RPBE//rev-vdW-DF2 run on the reaction RuCp2* → Ru(cyclo[CCHCHCHCH])(Cp)* + H* on Ru(0001) precovered with 1.9 (Cp) per nm², 1.59 nm² cell (remark: the reactant is unbound in this method, so this means little) finished: activation energy (E_a) relative to the adsorbed reactant state = 0.89 eV
RPBE//rev-vdW-DF2 run on C2H6(ads) → 2 CH3(ads) on Mo(110) (remark: only an estimate, as no saddle converged; the reactant is unbound in this method, so this means little) finished: activation energy (E_a) relative to the adsorbed reactant state = 1.75 eV
optB88-vdW//rev-vdW-DF2 run on *CH3NH2 → *CH3 + *NH2 on β-Mo2N(001) (Mo/N-terminated) (remark: the same calculation in rev-vdW-DF2 missed its lab check) finished: activation energy (E_a) relative to the adsorbed reactant state = 2.12 eV, E_TS relative to the gas-phase reactant = 0.60 eV
r2SCAN+rVV10//rev-vdW-DF2 run on surface reaction cyclo[C(CCH)CCHCHCH](ads) → cyclo[C(CCH)CCCHCH](ads) + H(ads) on Ir(211) (remark: the same calculation in rev-vdW-DF2 missed its lab check) finished: activation energy (E_a) relative to the adsorbed reactant state = 1.48 eV
rev-vdW-DF2 run on the reaction CHCHCCHCHC* → CCHCHCCHC* + H* on Si-terminated C49-TiSi2(021) (axes a < c < b) (remark: this method missed its lab check; the surface itself rearranges) finished: activation energy (E_a) relative to the adsorbed reactant state = 0.89 eV
RPBE//rev-vdW-DF2 run on Al(CH3)I(ads) → AlI(ads) + CH3(ads) on Al-terminated theta-CuAl2(001) finished: activation energy (E_a) relative to the adsorbed reactant state = 0.77 eV
optB88-vdW//rev-vdW-DF2 run on N2(ads) → 2 N(ads) on Rh(211) (remark: the same calculation in rev-vdW-DF2 missed its lab check) finished: activation energy (E_a) relative to the adsorbed reactant state = 1.29 eV, E_TS relative to the gas-phase reactant = 0.47 eV
rev-vdW-DF2 run on bond scission of adsorbed CH2CO that gives CH2C* and O* on cobalt (0001) (remark: this method missed its lab check) finished: activation energy (E_a) relative to the adsorbed reactant state = 0.83 eV, E_TS relative to the gas-phase reactant = -0.61 eV
r2SCAN+rVV10//rev-vdW-DF2 run on splitting of chemisorbed SiF3 into adsorbed SiF2 and a fluorine adatom on Si-terminated Mo5Si3(110) (remark: the same calculation in rev-vdW-DF2 missed its lab check) finished: activation energy (E_a) relative to the adsorbed reactant state = 0.65 eV
r2SCAN+rVV10//rev-vdW-DF2 run on splitting of chemisorbed MoF5 into adsorbed MoF4 and a fluorine adatom on Si-terminated Mo3Si(110) (remark: the same calculation in rev-vdW-DF2 missed its lab check; further bonds break past the saddle) finished: activation energy (E_a) relative to the adsorbed reactant state = 0.23 eV, E_TS relative to the gas-phase reactant = -2.90 eV
rev-vdW-DF2 run on CH2OH(ads) → HCHO(ads) + H(ads) on tetragonal MoSi2(110) (Mo/Si termination) (remark: this method missed its lab check) finished: activation energy (E_a) relative to the adsorbed reactant state = 0.66 eV
rev-vdW-DF2 run on bond-breaking step that turns adsorbed PF3 into adsorbed PF2 plus fluorine adatom on Co/Si-terminated CoSi(100) (remark: this method missed its lab check) finished: activation energy (E_a) relative to the adsorbed reactant state = 0.80 eV, E_TS relative to the gas-phase reactant = -1.05 eV
optB88-vdW//rev-vdW-DF2 run on reaction acac* → CH3CCHC(CH3)O* + O* on Si-terminated CoSi2(111), acac: acetylacetonate (remark: the same calculation in rev-vdW-DF2 missed its lab check) finished: activation energy (E_a) relative to the adsorbed reactant state = 0.39 eV
RPBE//rev-vdW-DF2 run on Al(C2H5)2(CH3)* dissociation to Al(C2H5)2* + CH3* on Al3Ti(110)-Al finished: activation energy (E_a) relative to the adsorbed reactant state = 0.01 eV, E_TS relative to the gas-phase reactant = 0.06 eV
RPBE//rev-vdW-DF2 run on Ru–ligand bond scission in Ru(CH3C(CH2)C(CH2)CH2)(CO)3* giving Ru(CO)3* + CH3C(CH2)C(CH2)CH2* over Al-terminated RuAl(100) (remark: the top lies below the separated reactants or products) finished: activation energy (E_a) relative to the adsorbed reactant state = -0.02 eV
RPBE//rev-vdW-DF2 run on decomposition of adsorbed Ir(CH3)(CO)3 to adsorbed Ir(CO)3 and adsorbed CH3 on Al/Ir-terminated IrAl(110) finished: activation energy (E_a) relative to the adsorbed reactant state = 1.23 eV